dissociation of an isolated IrO(OH)2 molecule into Ir(OH)2 and O⁻ upon capture of a free electron | B2GP-PLYP-D3(BJ)//ωB97X-D3(BJ) (remark: not checked against measurements; includes a large, rough spin-orbit shift; a ground state's spin is unsure) | thermodynamic threshold energy at 0 K 3.71 eV
the gas-phase dissociative electron attachment e⁻ + Ni(CO)3(PF3) → Ni(CO)2(PF3)⁻ + CO | r²SCAN-D4//ωB97X-D3(BJ) (remark: not checked against measurements) | thermodynamic threshold energy at 0 K -0.10 eV
the gas-phase ion-pair formation e⁻ + GaCl2(OH2) → GaCl2⁻ + H2O⁺ + e⁻ | B2GP-PLYP-D3(BJ)//ωB97X-D3(BJ) (remark: not checked against measurements) | thermodynamic threshold energy at 0 K 10.02 eV
gas-phase reaction e + CH2NH2 → NH2CH + H⁺ + 2e, parent molecule: aminomethyl radical | CCSD(T)//ωB97X-D3(BJ) (remark: not checked against measurements) | thermodynamic threshold energy at 0 K 16.69 eV
the gas-phase dissociative ionization e⁻ + BH2(SMe) → BH(SMe)⁺ + H + 2 e⁻ | r²SCAN-D4//ωB97X-D3(BJ) (remark: not checked against measurements) | thermodynamic threshold energy at 0 K 11.51 eV
Fe(CO)4⁻ + NH3⁺ ion-pair channel of gas-phase Fe(CO)4(NH3) under electron impact | ωB97M-V//ωB97X-D3(BJ) (remark: not checked against measurements; the double hybrid and the other functionals disagree) | thermodynamic threshold energy at 0 K 9.07 eV
dissociative electron capture by RhF(NH2) in the gas phase giving RhF + NH2⁻ | r²SCAN-D4//ωB97X-D3(BJ) (remark: not checked against measurements; a ground state's spin is unsure; an electronic state is unsure) | thermodynamic threshold energy at 0 K 2.43 eV
OH⁺ + W(OH)3 + 2e⁻ fragmentation channel of gas-phase W(OH)4 under electron impact | PBE0-D3(BJ)//ωB97X-D3(BJ) (remark: not checked against measurements; a ground state's spin is unsure) | thermodynamic threshold energy at 0 K 17.18 eV
the gas-phase ion-pair formation e⁻ + B(NH2)2 → B(NH2)⁺ + NH2⁻ + e⁻ | PBE0-D3(BJ)//ωB97X-D3(BJ) (remark: not checked against measurements) | thermodynamic threshold energy at 0 K 12.40 eV
the gas-phase dissociative electron attachment e⁻ + WOBr4 → WOBr3⁻ + Br | PBE0-D3(BJ)//ωB97X-D3(BJ) (remark: not checked against measurements) | thermodynamic threshold energy at 0 K -0.31 eV
the gas-phase ion-pair formation e⁻ + NsBu2 → CH3CH2CHNCH(CH3)CH2CH3⁺ + CH3⁻ + e⁻, parent molecule: di-sec-butylaminyl radical | PBE0-D3(BJ)//ωB97X-D3(BJ) (remark: not checked against measurements) | thermodynamic threshold energy at 0 K 9.13 eV
the gas-phase ion-pair formation e⁻ + SFBr → SF⁺ + Br⁻ + e⁻ | CCSD(T)//ωB97X-D3(BJ) (remark: not checked against measurements) | thermodynamic threshold energy at 0 K 9.09 eV
dissociative electron capture by TaF4(OH) in the gas phase giving TaF4 + OH⁻ | r²SCAN-D4//ωB97X-D3(BJ) (remark: not checked against measurements) | thermodynamic threshold energy at 0 K 3.38 eV
the gas-phase dissociative ionization e⁻ + AsFBr2 → AsBr2 + F⁺ + 2 e⁻ | PBE0-D3(BJ)//ωB97X-D3(BJ) (remark: not checked against measurements) | thermodynamic threshold energy at 0 K 21.72 eV
gas-phase dissociative ionization e⁻ + Ga(CH2tBu)Cl2 → Ga(CH2tBu)Cl⁺ + Cl + 2 e⁻ | PBE0-D3(BJ)//ωB97X-D3(BJ) (remark: not checked against measurements) | thermodynamic threshold energy at 0 K 10.86 eV
the gas-phase dissociative ionization e⁻ + PO2Cl → PO2 + Cl⁺ + 2 e⁻ | ωB97M-V//ωB97X-D3(BJ) (remark: not checked against measurements) | thermodynamic threshold energy at 0 K 16.48 eV
the gas-phase dissociative electron attachment e⁻ + ZrBr2 → ZrBr + Br⁻ | CCSD(T)//ωB97X-D3(BJ) (remark: not checked against measurements; a ground state's spin is unsure) | thermodynamic threshold energy at 0 K 1.52 eV
gas-phase dissociative ionization e⁻ + InCl3(NMe3) → InCl2(NMe3)⁺ + Cl + 2 e⁻ | ωB97M-V//ωB97X-D3(BJ) (remark: not checked against measurements) | thermodynamic threshold energy at 0 K 10.81 eV
electron-impact production of S⁺ from gaseous NiS with neutral Ni and 2 free electrons in the final state | B2GP-PLYP-D3(BJ)//ωB97X-D3(BJ) (remark: not checked against measurements) | thermodynamic threshold energy at 0 K 13.38 eV
dissociation of an isolated LuOCl molecule into LuCl and O⁻ upon capture of a free electron | B2GP-PLYP-D3(BJ)//ωB97X-D3(BJ) (remark: not checked against measurements) | thermodynamic threshold energy at 0 K 4.12 eV
the gas-phase dissociative electron attachment e⁻ + Ta(NtBu)(OH) → Ta(OH)⁻ + NtBu | ωB97M-V//ωB97X-D3(BJ) (remark: not checked against measurements; spin-contaminated) | thermodynamic threshold energy at 0 K 5.52 eV
Mo(CO)2⁻ + N2⁺ ion-pair channel of gas-phase Mo(CO)2(N2) under electron impact | B2GP-PLYP-D3(BJ)//ωB97X-D3(BJ) (remark: not checked against measurements) | thermodynamic threshold energy at 0 K 15.69 eV
gas-phase reaction e + Ir(C2H4) → Ir⁺ + C2H4 + 2e | B2GP-PLYP-D3(BJ)//ωB97X-D3(BJ) (remark: not checked against measurements; a ground state's spin is unsure) | thermodynamic threshold energy at 0 K 10.97 eV
gas-phase dissociative electron attachment e⁻ + SiMe3(nBu) → SiMe2(nBu)⁻ + CH3 | r²SCAN-D4//ωB97X-D3(BJ) (remark: not checked against measurements) | thermodynamic threshold energy at 0 K 2.86 eV
the gas-phase ion-pair formation e⁻ + SiCl(NCO) → SiCl⁺ + NCO⁻ + e⁻ | ωB97M-V//ωB97X-D3(BJ) (remark: not checked against measurements) | thermodynamic threshold energy at 0 K 8.41 eV
gas-phase dissociative electron attachment e⁻ + TaCl2(OEt) → TaCl2⁻ + OEt | CCSD(T)//ωB97X-D3(BJ) (remark: not checked against measurements; a ground state's spin is unsure; a structure keeps a stray imaginary mode) | thermodynamic threshold energy at 0 K 3.59 eV
gas-phase dissociative ionization e⁻ + W(tBu)F5 → WF5 + tBu⁺ + 2 e⁻ | r²SCAN-D4//ωB97X-D3(BJ) (remark: not checked against measurements) | thermodynamic threshold energy at 0 K 8.62 eV
the gas-phase dissociative ionization e⁻ + SiF3(StBu) → SiF2(StBu)⁺ + F + 2 e⁻ | r²SCAN-D4//ωB97X-D3(BJ) (remark: not checked against measurements) | thermodynamic threshold energy at 0 K 13.91 eV
electron-impact cracking of SnOCl gas to SnCl⁺ + O + 2e⁻ | CCSD(T)//ωB97X-D3(BJ) (remark: not checked against measurements) | thermodynamic threshold energy at 0 K 10.50 eV
the gas-phase dissociative ionization e⁻ + CFI3 → CFI2⁺ + I + 2 e⁻ | B2GP-PLYP-D3(BJ)//ωB97X-D3(BJ) (remark: this method's mean absolute error is over its lab check's limit) | thermodynamic threshold energy at 0 K 9.43 eV
dissociative electron attachment to gas-phase Ni(CO)2(PH3) producing Ni(CO)2⁻ and PH3 | PBE0-D3(BJ)//ωB97X-D3(BJ) (remark: not checked against measurements; the double hybrid and the other functionals disagree) | thermodynamic threshold energy at 0 K 0.51 eV
electron-impact cracking of GeH3Br gas to GeH3⁺ + Br + 2e⁻ | CCSD(T)//ωB97X-D3(BJ) (remark: not checked against measurements) | thermodynamic threshold energy at 0 K 11.44 eV